Mg2TiTa3O12 (Cmm2), (110) surface by r2SCAN meta-GGA -> specific surface energy 0.76 J/m2